DFT results

HfSnSe4 (P2/m), sheet, 2 layers; r²SCAN; calculated electronic band gap: 0.00 eV
SrCaTi₂O₆ (I4̄2m), (100) face, 8.2 Å thick film; GGA-PBEsol; calculated electronic band gap: 2.38 eV
Al3AsSb2 (P3m1), (11-20) surface, 10.6 Å film; LAK; calculated electronic band gap: 0.97 eV
GeSi₅ (Imm2), (010) face, d_slab = 11.6 Å, hydrogen termination; HSEsol; calculated electronic band gap: 1.51 eV
YScInN₃ (I4mm), (110) face, 9.5 Å thick film; HSE; calculated electronic band gap: 1.62 eV
Ge₂STe (Cm), (010) face, 8.1 Å thick film; HSE03; calculated electronic band gap: 1.30 eV
Cd₂ZnSTe₂ (P3m1), (112̄0) face, 6.5 Å thick film; HSE06@PBE; calculated electronic band gap: 2.37 eV
KSnAs, (101̄0)-oriented film, approximately 7 Å thick; PBE0@PBE; calculated electronic band gap: 1.53 eV